Calculated properties

amorphous InGaZnO4, Ga atom (bonded to 4 O; 2.71 Å from the defect) at interstitial H (charge -1; as a hydroxyl; nearest metals Ga at 2.5 Å, Ga at 2.7 Å, In at 2.8 Å, Ga at 3.2 Å and Zn at 3.2 Å) by DFT (r2SCAN) (remark: not checked against measurements; a learned potential made the glass; it may ionize in a larger cell; metals trap two of the electrons, and in HSE06 such forms are almost never as stable as charge +1; includes a lasting rearrangement of the glass; without the cell's charged background, about 0.2 eV higher per unit of positive charge; with the core hole its sign may differ) -> Ga 1s binding energy shift without final-state effects, relative to the Ga average in the defect-free film 0.28 eV, initial-state contribution to the Ga 1s binding energy shift, referenced to the same atom with no defect present 0.17 eV
monoclinic hafnium(IV) oxide (P21/c, No. 14), Cu-for-Hf substitution, μ_tot(q = 0) = 1 μB, μ_tot(q = -1) = 2 μB, q = 0 in a metastable atomic configuration by DD-r2SCAN (remark: the same atoms are lower as another defect; may be a broken-symmetry spin state; the spin is unsure) -> acceptor level (0/−) above Ev 1.13 eV, acceptor level (0/−) below Ec 5.45 eV
periclase (magnesium monoxide), interstitial Fe, charge state +1, 3 unpaired electrons, free-carrier scattering neglected, defect concentration 1 × 10²⁰ cm⁻³ by HSE06 (partly with r2SCAN force constants) + T-matrix and Boltzmann transport (remark: the same calculation in r2SCAN missed its lab check on dopants that give free carriers; the defect's scattering is probably a little low; leaves out scattering by the defect's spin or reorientation; rough, as an atom is too loosely held to be harmonic) -> lattice thermal conductivity at room temperature with defect scattering from force-constant changes only (defect mass neglected) 31.5 W/(m·K)
the reaction Si(CH3)3* → Si(CH3)2* + CH3* on Ni(111) by rev-vdW-DF2 (remark: this method missed its lab check) -> activation energy (Ea) relative to the adsorbed reactant state 0.32 eV
diamond cubic elemental silicon (Fd-3m, No. 227), Ge-vacancy complex, minimum-energy configuration at every charge state by hybrid DFT (HSE06) (remark: it may have changed its form; a charge isn't stable at this strain) -> ΔEf at -2% biaxial strain in the (001) plane, lowest-energy defect orientation, q = +1, EF = E_VBM -393 meV
H⁺ release from [Bi(H2PO4)(H2O)7]²⁺ yielding [Bi(H2PO4)(OH)(H2O)4]⁺ + 2 H2O in water, ligand, in any protonation state: phosphate by ωB97M-V/C-PCM//B3LYP-D4 with no outer waters and a literature proton hydration energy (remark: the same calculation in ωB97M-V/SMD missed its lab check) -> dissociation constant (pKa, 25 °C) -5.3
amorphous In-Ga-Zn oxide (In:Ga:Zn = 5:1:3), O atom (bonded to 1 In, 2 Ga and 1 Zn at 1.83 to 2.32 Å), defect-free, quenched sample 1 by DFT (r2SCAN) (remark: such values missed their lab check; a learned potential made the glass) -> ¹⁷O quadrupolar coupling constant C_Q 2.99 MHz, quadrupolar asymmetry 0.87
clean W(110) surface, bis(diethylamino)silane adsorbed on a full inhibitor layer of butanethiol (bound by BuSH → C4H9* + S* + ½ H2; 2.7 per nm²), cell footprint 1.48 nm², gas pressure set to 10 Pa by transition-state theory on r2SCAN+rVV10 (remark: not checked against measurements; with estimated vibrations) -> log10 θeq of the intact molecule at 250 °C, neglecting reactions -7.0
the reaction TiI3* → TiI2* + I* on Al-terminated Al3Ti(110) by harmonic transition-state theory on RPBE//rev-vdW-DF2 -> log10 of the forward rate constant in s⁻¹ at 200 °C 9.9, log10 of the forward rate constant in s⁻¹ at 300 °C 10.3, log10 of the forward rate constant in s⁻¹ at 400 °C 10.6, log10 of the reverse rate coefficient in s⁻¹ per surface site at 300 °C, for unit coverages of the reacting species 10.3
hexagonal Al3Zr4 (P6/mmm, No. 191), native Zr interstitial by r2SCAN + transition-state theory with r2SCAN vibrations (remark: this method missed its lab check on diffusion in compounds; its lowest form is Zr on Al's site plus Al interstitial; a lower path may exist) -> log10 D_defect (cm²/s) at 300 °C, in-plane (⊥ c) -7.3
tetragonal pentamolybdenum trisilicide (I4/mcm, No. 140), off-center C on the Mo site, Wyckoff position 4b (Mo) by RPBE (remark: not checked against measurements) -> formation energy above that of the most favorable C site, at the Mo-rich extreme where the formation energy of a native defect falls to zero 1.66 eV, formation energy above that of the most favorable C site, at the Si-rich extreme where the formation energy of a native defect falls to zero 0.00 eV, E_f − E_f,min for C sites at mid-range chemical potentials 0.46 eV
EtCp adlayer on Al/Ir-terminated IrAl(110), slab cell with a surface area of 1.02 nm² by rev-vdW-DF2 (remark: not checked against measurements; a forced packing, past saturation) -> mean formation energy per adsorbate at 4.9 per nm², against CH4(g) and H2(g) 6.95 eV
gas-phase dissociative electron attachment e⁻ + ZrCp2Cl → ZrCpCl⁻ + Cp by PBE0-D3(BJ)//ωB97X-D3(BJ) (remark: not checked against measurements; a ground state's spin is unsure) -> Eth (thermochemical, 0 K) 3.56 eV
gas-phase dissociation SnCl3(OEt)⁻ → SnCl3 + OEt⁻ by ωB97M-V//ωB97X-D3(BJ) (remark: not checked against measurements) -> reaction energy for dissociation at 0 K 3.69 eV
Al2SiO5 in the amorphous state, one H2 molecule, bottleneck geometry for a single cell: centre to nearest atom of the empty glass 1.74 Å, ring composition 3 Al, 3 Si and 6 O, shortest guest–glass separation H···O 2.06 Å by r2SCAN+rVV10 (remark: a learned potential made the glass) -> diffusion jump length λ 4.0 Å, Δr_max of the glass atoms (initial to final state of the jump) 0.2 Å, barrier height of that single hop above the higher of its two minima, at coarser numerical settings 0.66 eV, activation energy for that single hop out of the deeper well (coarser computational settings) 0.67 eV
amorphous ternary oxide containing indium and zinc in a mole ratio of 1 to 2, Zn atom (bonded to 4 O; 2.45 Å from the defect) at interstitial H (charge +1; as a hydroxyl; nearest metals Zn at 2.3 Å, Zn at 2.4 Å, In at 2.4 Å, Zn at 2.4 Å and In at 2.8 Å) by DFT (r2SCAN) (remark: not checked against measurements; a learned potential made the glass; without the cell's charged background, about 0.2 eV higher per unit of positive charge; with the core hole its sign may differ) -> Zn 1s binding energy shift without final-state effects, relative to the Zn average in the defect-free film 0.11 eV, initial-state contribution to the Zn 1s binding energy shift, referenced to the same atom with no defect present 0.26 eV